Q: What does LAK on r2SCAN geometries give for an O atom (bonded to 2 In and 3 Zn; 3.75 Å from the defect) at interstitial H (charge -1; as a hydroxyl; nearest metals Zn at 2.1 Å, In at 2.4 Å, Zn at 2.5 Å, Zn at 2.6 Å and Zn at 2.9 Å) in amorphous multicomponent oxide with In, Ga and Zn cations in a mole ratio of 5:1:6 (remark: such values missed their lab check; a learned potential made the glass; the structure isn't a minimum in HSE06; it may ionize in a larger cell; metals trap two of the electrons, and in HSE06 such forms are almost never as stable as charge +1; includes a lasting rearrangement of the glass)?
A: The quadrupole coupling C_Q of ¹⁷O is -1.12 MHz.

Task: estimate the LAK on r2SCAN geometries result for an O atom (bonded to 1 Ga and 2 Zn; 3.27 Å from the defect) at an O vacancy holding two H (charge 0; as two H on metals; the missing O was bonded to 1 Ga and 3 Zn; nearest metals Ga at 1.9 Å, Zn at 2.0 Å, Zn at 2.0 Å, Zn at 2.3 Å and Ga at 3.4 Å) in amorphous multicomponent oxide with In, Ga and Zn cations in a mole ratio of 1:3:6 (remark: such values missed their lab check; a learned potential made the glass; the sign means little, as η is near 1).
Answer: quadrupole coupling C_Q of ¹⁷O 4.33 MHz

Task: estimate the LAK on r2SCAN geometries result for an O atom (bonded to 3 In and 1 Zn; 3.53 Å from the defect) at an O vacancy (charge +2; the missing O was bonded to 3 In and 1 Zn; nearest metals Zn at 2.1 Å, In at 2.5 Å, In at 2.8 Å, In at 2.9 Å and Zn at 3.2 Å) in amorphous multicomponent oxide with In, Ga and Zn cations in a mole ratio of 5:1:3 (remark: such values missed their lab check; a learned potential made the glass; includes a lasting rearrangement of the glass).
Answer: quadrupole coupling C_Q of ¹⁷O -2.90 MHz

Q: What does LAK on r2SCAN geometries give for an O atom (neighbours Ga at 1.84 Å (which has 4 O), Ga at 1.93 Å (4 O), Zn at 2.11 Å (5 O), In at 2.39 Å (4 O); 2.43 Å from the defect) at an O vacancy holding one H (charge +1; as H on metal; the missing O was bonded to 3 In and 1 Ga; nearest metals In at 1.9 Å, In at 2.1 Å, Ga at 2.4 Å, In at 2.4 Å and Ga at 3.3 Å) in amorphous InGaZnO4 (remark: such values missed their lab check; a learned potential made the glass; includes a lasting rearrangement of the glass)?
A: The quadrupole coupling C_Q of ¹⁷O is -3.20 MHz and the field-gradient asymmetry η is 0.41.

Q: What does HSE06 on r2SCAN geometries give for an O atom (bonded to 2 Ga and 1 Zn; 3.47 Å from the defect) at an O vacancy holding one H (charge -1; as H on metal; the missing O was bonded to 3 Ga; nearest metals Ga at 1.8 Å, Ga at 2.2 Å, Ga at 2.4 Å, Ga at 2.8 Å and Zn at 3.2 Å) in amorphous In-Ga-Zn oxide (In:Ga:Zn = 1:4:1) (remark: such values missed their lab check; a learned potential made the glass; it may ionize in a larger cell; metals trap two of the electrons, and in HSE06 such forms are almost never as stable as charge +1)?
A: The quadrupole coupling C_Q of ¹⁷O is 5.17 MHz.

Task: estimate the LAK on r2SCAN geometries result for an O atom (bonded to 3 In and 1 Ga at 1.85 to 2.32 Å) in amorphous In-Ga-O with In:Ga = 3:1 (undefected host, quenched structure no. 4) (remark: such values missed their lab check; a learned potential made the glass).
Answer: quadrupole coupling C_Q of ¹⁷O -2.42 MHz

Task: estimate the LAK on r2SCAN geometries result for an O atom (bonded to 4 Zn; 3.92 Å from the defect) at interstitial H (charge -1; as a hydroxyl; nearest metals Zn at 2.2 Å, Zn at 2.3 Å, Zn at 2.4 Å, Zn at 2.6 Å and In at 2.8 Å) in amorphous In-Zn-O with In:Zn = 1:3 (remark: such values missed their lab check; a learned potential made the glass; it may ionize in a larger cell; metals trap two of the electrons, and in HSE06 such forms are almost never as stable as charge +1).
Answer: quadrupole coupling C_Q of ¹⁷O -2.07 MHz

Q: What does HSE06 on r2SCAN geometries give for an O atom (bonded to 3 In and 1 Zn at 1.98 to 2.15 Å) in amorphous In-Zn-O with In:Zn = 1:2 (undefected host, quenched structure no. 1) (remark: such values missed their lab check; a learned potential made the glass)?
A: The quadrupole coupling C_Q of ¹⁷O is 1.79 MHz.

Q: What does LAK on r2SCAN geometries give for an O atom (bonded to 1 In, 1 Ga and 2 Zn; 3.36 Å from the defect) at interstitial H (charge -1; as H on metal; nearest metals Zn at 1.7 Å, Ga at 1.7 Å, Zn at 2.9 Å, Zn at 3.0 Å and In at 3.3 Å) in amorphous multicomponent oxide with In, Ga and Zn cations in a mole ratio of 1:1:2 (remark: such values missed their lab check; a learned potential made the glass; usually not the lowest form at this charge; includes a lasting rearrangement of the glass)?
A: The quadrupole coupling C_Q of ¹⁷O is 4.13 MHz.

Task: estimate the LAK on r2SCAN geometries result for an O atom (bonded to 3 Ga at 1.89 to 1.96 Å) in amorphous Ga-Zn oxide (Ga:Zn = 2:1) (defect-free, quenched sample 2) (remark: such values missed their lab check; a learned potential made the glass).
Answer: quadrupole coupling C_Q of ¹⁷O 4.16 MHz

Task: estimate the LAK on r2SCAN geometries result for an O atom (bonded to 1 Ga and 2 Zn at 1.80 to 1.93 Å) in amorphous Ga-Zn-O with Ga:Zn = 1:1 (undefected host, quenched structure no. 2) (remark: such values missed their lab check; a learned potential made the glass).
Answer: quadrupole coupling C_Q of ¹⁷O 5.00 MHz

Task: estimate the HSE06 on r2SCAN geometries result for an O atom (bonded to 3 In and 1 Zn at 1.99 to 2.31 Å) in amorphous In-Ga-Zn oxide (In:Ga:Zn = 3:1:2) (defect-free, quenched sample 7) (remark: such values missed their lab check; a learned potential made the glass).
Answer: quadrupole coupling C_Q of ¹⁷O 2.78 MHz

Task: estimate the LAK on r2SCAN geometries result for an O atom (neighbours Ga at 1.83 Å (which has 4 O), Zn at 1.94 Å (4 O), In at 2.10 Å (5 O); 3.05 Å from the defect) at an O vacancy (charge +2; the missing O was bonded to 1 In, 2 Ga and 1 Zn; nearest metals Ga at 2.1 Å, Ga at 2.2 Å, In at 2.7 Å, Ga at 3.0 Å and Zn at 3.1 Å) in amorphous multicomponent oxide with In, Ga and Zn cations in a mole ratio of 2:1:1 (remark: such values missed their lab check; a learned potential made the glass; includes a lasting rearrangement of the glass; the sign means little, as η is near 1).
Answer: quadrupole coupling C_Q of ¹⁷O 3.66 MHz and field-gradient asymmetry η 0.98

Task: estimate the DFT-r2SCAN result for an O atom (bonded to 1 Ga and 3 Zn; 2.91 Å from the defect) at an O vacancy holding one H (charge +1; as H on metal; the missing O was bonded to 2 Ga and 1 Zn; nearest metals Ga at 1.7 Å, Zn at 1.8 Å, Ga at 3.0 Å, Zn at 3.5 Å and Zn at 3.5 Å) in amorphous Ga-Zn oxide (Ga:Zn = 1:5) (remark: such values missed their lab check; a learned potential made the glass; includes a lasting rearrangement of the glass).
Answer: quadrupole coupling C_Q of ¹⁷O 2.07 MHz and field-gradient asymmetry η 0.42

Task: estimate the DFT-r2SCAN result for an O atom (bonded to 3 In and 1 Zn at 1.96 to 2.25 Å) in amorphous In-Ga-Zn oxide (In:Ga:Zn = 10:1:1) (defect-free, quenched sample 2) (remark: such values missed their lab check; a learned potential made the glass).
Answer: quadrupole coupling C_Q of ¹⁷O 2.49 MHz and field-gradient asymmetry η 0.82

Task: estimate the DFT-r2SCAN result for an O atom (bonded to 3 In and 1 Zn; 2.80 Å from the defect) at an O vacancy holding one H (charge +1; as H on metal; the missing O was bonded to 1 In, 1 Ga and 1 Zn; nearest metals Ga at 1.9 Å, Zn at 2.3 Å, In at 2.6 Å, Zn at 3.0 Å and In at 3.5 Å) in amorphous In-Ga-Zn oxide (In:Ga:Zn = 4:2:3) (remark: such values missed their lab check; a learned potential made the glass).
Answer: quadrupole coupling C_Q of ¹⁷O -2.30 MHz and field-gradient asymmetry η 0.79

Q: What does LAK on r2SCAN geometries give for an O atom (bonded to 2 In, 1 Ga and 1 Zn; 3.39 Å from the defect) at an O vacancy holding one H (charge -1; as H on metal; the missing O was bonded to 1 In, 1 Ga and 2 Zn; nearest metals Ga at 1.5 Å, In at 1.9 Å, Zn at 2.2 Å, In at 3.0 Å and In at 3.6 Å) in amorphous multicomponent oxide with In, Ga and Zn cations in a mole ratio of 2:1:2 (remark: such values missed their lab check; a learned potential made the glass; metals trap two of the electrons, and in HSE06 such forms are almost never as stable as charge +1)?
A: The quadrupole coupling C_Q of ¹⁷O is -1.47 MHz.

Task: estimate the r2SCAN with semicore states result for an O atom (bonded to 1 In and 2 Ga at 1.83 to 2.29 Å) in amorphous multicomponent oxide with In, Ga and Zn cations in a mole ratio of 1:2:1 (undefected host, quenched structure no. 3) (remark: such values missed their lab check; a learned potential made the glass).
Answer: quadrupole coupling C_Q of ¹⁷O 5.05 MHz

Q: What does DFT-r2SCAN give for an O atom (bonded to 2 In and 1 Zn at 1.99 to 2.09 Å) in amorphous In-Ga-Zn oxide (In:Ga:Zn = 1:3:2) (defect-free, quenched sample 2) (remark: such values missed their lab check; a learned potential made the glass)?
A: The quadrupole coupling C_Q of ¹⁷O is 6.07 MHz and the field-gradient asymmetry η is 0.69.

Q: What does DFT-r2SCAN give for an O atom (bonded to 1 In and 2 Ga; 3.21 Å from the defect) at an O vacancy (charge +2; the missing O was bonded to 1 In and 2 Ga; nearest metals Ga at 1.8 Å, Ga at 2.2 Å, In at 2.7 Å, Ga at 3.5 Å and Ga at 3.5 Å) in amorphous In-Ga oxide (In:Ga = 1:2) (remark: such values missed their lab check; a learned potential made the glass; includes a lasting rearrangement of the glass)?
A: The quadrupole coupling C_Q of ¹⁷O is 6.34 MHz and the field-gradient asymmetry η is 0.16.

Q: What does LAK on r2SCAN geometries give for an O atom (bonded to 4 In; 3.94 Å from the defect) at an O vacancy (charge +2; the missing O was bonded to 4 In; nearest metals In at 2.2 Å, In at 2.4 Å, In at 2.4 Å, In at 2.7 Å and In at 4.0 Å) in amorphous In2O3 (remark: such values missed their lab check; a learned potential made the glass)?
A: The quadrupole coupling C_Q of ¹⁷O is -2.25 MHz.

Task: estimate the DFT-r2SCAN result for an O atom (bonded to 4 In; 2.77 Å from the defect) at interstitial H (charge +1; as a hydroxyl; nearest metals Ga at 2.4 Å, In at 2.6 Å, In at 2.9 Å, In at 2.9 Å and In at 3.1 Å) in amorphous multicomponent oxide with In, Ga and Zn cations in a mole ratio of 3:2:1 (remark: such values missed their lab check; a learned potential made the glass; includes a lasting rearrangement of the glass).
Answer: quadrupole coupling C_Q of ¹⁷O -2.21 MHz and field-gradient asymmetry η 0.85

Task: estimate the HSE06 on r2SCAN geometries result for an O atom (bonded to 2 Ga and 2 Zn; 2.96 Å from the defect) at an O vacancy holding one H (charge +1; as H on metal; the missing O was bonded to 2 Ga and 2 Zn; nearest metals Ga at 1.7 Å, Zn at 2.5 Å, Zn at 2.7 Å, Zn at 3.4 Å and Ga at 3.6 Å) in amorphous Ga-Zn-O with Ga:Zn = 1:2 (remark: such values missed their lab check; a learned potential made the glass; includes a lasting rearrangement of the glass).
Answer: quadrupole coupling C_Q of ¹⁷O -3.10 MHz

Task: estimate the HSE06 on r2SCAN geometries result for an O atom (bonded to 3 In at 2.01 to 2.15 Å) in amorphous In-Ga-Zn oxide (In:Ga:Zn = 3:1:1) (defect-free, quenched sample 4) (remark: such values missed their lab check; a learned potential made the glass).
Answer: quadrupole coupling C_Q of ¹⁷O 5.92 MHz